Crystal & Space group & Functional & Result \\
\hline
Au$_6$Sn$_7$Si$_3$P$_{12}$ & #35 & r2SCAN+rVV10 & ΔE$_f$ -0.1 eV atom⁻¹ \\
Heusler Fe$_2$TiGe & - & r²SCAN & G 149 GPa; Young's modulus E 369 GPa \\
SmAl2C2 & P-3m1, trigonal & r²SCAN & mean atomic volume 13 A^3/atom \\
YPdSi$_2$ & #63 & r2SCAN+rVV10 & calculated energy band gap 0.0 eV \\